Fr2SbIBr4 (I4mm) by PBEsol => calculated direct gap E_g,dir 2.561 eV
RbLi2AsBr6 (R-3) by optB88-vdW => calculated direct gap E_g,dir 3.125 eV
ordered Hg0.25Mg0.75Te (Amm2), +1% uniaxial strain parallel to [001] by HSE06 => calculated direct gap E_g,dir 1.698 eV
ordered AlP0.75As0.25 (R3m) by r²SCAN+D3(BJ) => calculated direct gap E_g,dir 2.616 eV
LuBiO3 (R-3), lattice parameters set to LaBiO3 values by HSE06 => calculated direct gap E_g,dir 4.313 eV
InGa5P4As2 (P3m1) by HSE06 => calculated direct gap E_g,dir 1.194 eV, hole conductivity effective mass (directional harmonic mean) 0.264 m0, G_VRH 48.41 GPa, modulus of elasticity (Hill average) 120.3 GPa, elastic tensor component C11 148.7 GPa, elastic tensor component C12 44.43 GPa
SnSi2 (I-4m2), at p = 2 GPa by HSE06 => calculated direct gap E_g,dir 0.825 eV
CdO (Fm-3m), -0.8% uniaxial strain along [001] by r2SCAN (remark: doubtful: the gap is so narrow that the bands may be crossed or inverted) => calculated direct gap E_g,dir 1.457 eV [experiment: unstrained CdO (Fm-3m): smallest direct gap 2.2 eV]